Calculated properties

| Formula | Space group | Theory | AFQMC correction to E$_{coh}$ [eV/atom] |
|---|---|---|---|
| BaAgTeF | P4/nmm | AFQMC on cohesion (against r²SCAN) | -0.05 |
| Na$_{2}$ZnS$_{2}$ | Ibam | AFQMC on cohesion (against r²SCAN) | 0.04 |
| YScO$_{2}$(O$_{2}$) | Cm | AFQMC on cohesion (against r²SCAN) | -0.05 |
| TlInSe$_{2}$ | R$\bar{3}$m | AFQMC on cohesion (against r²SCAN+rVV10) | -0.06 |
| mazorite (Ba$_{3}$(PO$_{4}$)$_{2}$) | - | AFQMC on cohesion (against r²SCAN) | -0.04 |
| SrCaO2 | P4/mmm | AFQMC on cohesion (against r²SCAN) | -0.12 |
| Ca2NBr | R-3m | AFQMC on cohesion (against r²SCAN+rVV10) | -0.31 |
| CaZn2N2 | P-3m1 | AFQMC on cohesion (against r²SCAN+rVV10) | -0.23 |